{"formula": "β-Si3N4(10-10) with 4.5 NH2 and 4.5 NH per nm²", "case": "C atom (bonded to 3 H and In; C-In 2.21 Å; one of 2 alike) of intact adsorbed InMe3, coverage 0.76 per nm²", "xc": "r2SCAN ΔSCF on r2SCAN+rVV10 geometries", "remark": "not checked against measurements", "C 1s XPS chemical shift vs. gas-phase In(CH3)3 (C bonded to 3 H and In) [eV]": -1.70, "initial-state contribution to the C 1s core-level binding-energy shift relative to C bonded to 3 H and In in gaseous InMe3 [eV]": -0.62, "core-hole screening contribution to the carbon 1s shift relative to C bonded to 3 H and In in gaseous InMe3 [eV]": -1.08}
{"formula": "(2×2)-O/Ru(0001) (0.25 ML, hcp hollow)", "case": "C atom (bonded to 3 H and C; one of 2 alike) of intact adsorbed Hf(MeCp)2Me(OMe), surface coverage 0.57 nm⁻²", "xc": "PBEsol ΔSCF on r2SCAN+rVV10 geometries", "remark": "not checked against measurements; at best metastable, as a reacted form is lower", "core-level C 1s binding-energy shift (relative to C bonded to 3 H and C in gaseous Hf(MeCp)2Me(OMe), after adding the adsorbate-free surface's work function) [eV]": -0.80}
{"formula": "OH-terminated m-HfO2(-111) (terminal OH: 2.3 nm⁻², bridging OH: 2.3 nm⁻²)", "case": "C atom (in C4H10O3P; bonded to 2 H and 2 C; one of 2 alike) of reacted BuPO3H2 (split into C4H10O3P (on Hf) and H (on O)), surface coverage 0.76 nm⁻²", "xc": "PBEsol ΔSCF on r2SCAN+rVV10 geometries", "remark": "not checked against measurements; other products may be lower", "core-level C 1s binding-energy shift (relative to C bonded to 2 H and 2 C in gaseous BuPO3H2, a mean over 2 such atoms) [eV]": -0.31}
{"formula": "α-cristobalite SiO2(101) with 4.9 single silanols per nm²", "case": "C atom (in a molecule with no bond to the surface; bonded to 3 H and N; one of 4 alike) of intact adsorbed Hf(NEtMe)4, coverage 0.61 per nm²", "xc": "r2SCAN ΔSCF on r2SCAN+rVV10 geometries", "remark": "not checked against measurements; at best metastable, as a reacted form is lower", "C 1s core-level shift (CLS) vs. C bonded to 3 H and N in gas-phase TEMAH, averaged over 4 such atoms [eV]": 0.03, "initial-state effect on the C 1s CLBE shift, referenced to C bonded to 3 H and N in Hf(NEtMe)4 vapor, mean over 4 such atoms [eV]": 0.38, "final-state (screening) contribution to the C 1s core-level shift relative to C bonded to 3 H and N in gaseous Hf(NEtMe)4, a mean over 4 such atoms [eV]": -0.35}
{"formula": "hydroxyl-covered (0001) face of alpha-Al2O3 bearing 15.3 bridged OH groups per square nanometre", "case": "C atom (in C12H29N3Ta; bonded to 3 H and C; one of 7 alike) of the adsorbed product of the step O-H* + Ta(NtBu)(NEt2)3 → O-Ta(NtBu)(NEt2)2* + HNEt2, surface coverage 0.73 nm⁻²", "xc": "r2SCAN ΔSCF on r2SCAN+rVV10 geometries", "remark": "not checked against measurements; the product may have lower forms", "core-level C 1s binding-energy shift (relative to C bonded to 3 H and C in gaseous Ta(NtBu)(NEt2)3, C-C 1.53 Å) [eV]": -0.97, "initial-state part of the C 1s shift (relative to C bonded to 3 H and C in gaseous Ta(NtBu)(NEt2)3, C-C 1.53 Å) [eV]": -0.43, "final-state (screening) part of the C 1s shift (relative to C bonded to 3 H and C in gaseous Ta(NtBu)(NEt2)3, C-C 1.53 Å) [eV]": -0.54}
{"formula": "hydroxylated m-ZrO2(-111) at a bridging OH coverage of 4.5 nm⁻²", "case": "C atom (bonded to 3 F and C; one of 2 alike) of intact adsorbed hexafluoroacetylacetone (enol), surface coverage 0.75 nm⁻²", "xc": "HSE06 ΔSCF on r2SCAN+rVV10 geometries", "remark": "not checked against measurements; at best metastable, as a reacted form is lower; a bond of the surface opens", "ΔBE(C 1s) relative to the C bonded to 3 F and C in gaseous hfacH, average of 2 such atoms [eV]": -2.08}